Q: What does r2SCAN meta-GGA give for Ca<sub>2</sub>YCu<sub>2</sub>Al<sub>7</sub> [R-3m, No. 166]?
A: The Ca-site V<sub>zz</sub> is -0.47 ×10²¹ V/m², the quadrupole asymmetry parameter for calcium is 0.00, the absolute value of eQV_zz/h at the calcium nucleus is 0.461 MHz, the highest zero-field quadrupole resonance frequency of the Ca nuclei is 0.099 MHz, the Y-site V<sub>zz</sub> is 3.76 ×10²¹ V/m² and the quadrupole asymmetry parameter for yttrium is 0.00.

Q: What does r2SCAN meta-GGA give for Sn<sub>2</sub>TaNbSe<sub>4</sub> [P-6m2, No. 187]?
A: The Sn-site V<sub>zz</sub> is 14.1 ×10²¹ V/m², the quadrupole asymmetry parameter for tin is 0.00, the Ta-site V<sub>zz</sub> is -11.3 ×10²¹ V/m², the quadrupole asymmetry parameter for tantalum is 0.00, the absolute value of eQV_zz/h at the tantalum nucleus is 863 MHz and the highest zero-field quadrupole resonance frequency of the Ta nuclei is 185 MHz.

Task: estimate the r2SCAN+rVV10 result for CsTiSe2S [P-1].
Answer: Cs-site V<sub>zz</sub> 4.58 ×10²¹ V/m², quadrupole asymmetry parameter for cesium 0.33, absolute value of eQV_zz/h at the cesium nucleus 0.379 MHz, highest zero-field quadrupole resonance frequency of the Cs nuclei 0.080 MHz, Ti-site V<sub>zz</sub> -1.91 ×10²¹ V/m² and quadrupole asymmetry parameter for titanium 0.98

Q: What does r2SCAN meta-GGA give for YSbS [I4/mmm, No. 139]?
A: The S-site V<sub>zz</sub> is -3.73 ×10²¹ V/m², the quadrupole asymmetry parameter for sulfur is 0.00, the absolute value of eQV_zz/h at the sulfur nucleus is 6.26 MHz and the highest zero-field quadrupole resonance frequency of the S nuclei is 3.13 MHz.

Q: What does r2SCAN+rVV10 give for RbSrBrCl<sub>2</sub> [P4/mbm, No. 127]?
A: The Cl-site V<sub>zz</sub> is -2.43 ×10²¹ V/m², the quadrupole asymmetry parameter for chlorine is 0.58, the absolute value of eQV_zz/h at the chlorine nucleus is 4.80 MHz and the highest zero-field quadrupole resonance frequency of the Cl nuclei is 2.53 MHz.

Task: estimate the r2SCAN meta-GGA result for Ag3Zn4In [Pmma].
Answer: In-site V<sub>zz</sub> 2.31 ×10²¹ V/m², quadrupole asymmetry parameter for indium 0.85, absolute value of eQV_zz/h at the indium nucleus 43.0 MHz and highest zero-field quadrupole resonance frequency of the In nuclei 6.73 MHz

Task: estimate the r2SCAN meta-GGA result for Tl<sub>2</sub>BaMo<sub>2</sub>O<sub>8</sub> [R-3m, No. 166].
Answer: Mo-site V<sub>zz</sub> 2.65 ×10²¹ V/m², quadrupole asymmetry parameter for molybdenum 0.00, absolute value of eQV_zz/h at the molybdenum nucleus 1.41 MHz and highest zero-field quadrupole resonance frequency of the Mo nuclei 0.423 MHz

Task: estimate the r2SCAN meta-GGA result for Ag<sub>4</sub>Zn [Immm, No. 71].
Answer: Zn-site V<sub>zz</sub> -0.54 ×10²¹ V/m², quadrupole asymmetry parameter for zinc 0.89, absolute value of eQV_zz/h at the zinc nucleus 1.59 MHz and highest zero-field quadrupole resonance frequency of the Zn nuclei 0.429 MHz

Q: What does r2SCAN meta-GGA give for Tl<sub>3</sub>OsF<sub>8</sub> [P6<sub>3</sub>mc, No. 186]?
A: The Tl-site V<sub>zz</sub> is -21.6 ×10²¹ V/m² and the quadrupole asymmetry parameter for thallium is 0.31.

Q: What does r2SCAN meta-GGA give for Zr3CBiN [P-3m1]?
A: The C-site V<sub>zz</sub> is 0.49 ×10²¹ V/m², the quadrupole asymmetry parameter for carbon is 0.00, the Bi-site V<sub>zz</sub> is -51.4 ×10²¹ V/m², the quadrupole asymmetry parameter for bismuth is 0.00, the absolute value of eQV_zz/h at the bismuth nucleus is 525 MHz and the highest zero-field quadrupole resonance frequency of the Bi nuclei is 87.5 MHz.

Q: What does r2SCAN meta-GGA give for TaCo<sub>2</sub>B<sub>2</sub> [Cmc2<sub>1</sub>, No. 36]?
A: The Ta-site V<sub>zz</sub> is 5.36 ×10²¹ V/m², the quadrupole asymmetry parameter for tantalum is 0.12, the absolute value of eQV_zz/h at the tantalum nucleus is 411 MHz and the highest zero-field quadrupole resonance frequency of the Ta nuclei is 87.9 MHz.

Q: What does r2SCAN+rVV10 give for C16H13BrN2O5Pd [P-1]?
A: The Br-site V<sub>zz</sub> is 23.2 ×10²¹ V/m², the quadrupole asymmetry parameter for bromine is 0.47, the absolute value of eQV_zz/h at the bromine nucleus is 173 MHz and the highest zero-field quadrupole resonance frequency of the Br nuclei is 89.6 MHz.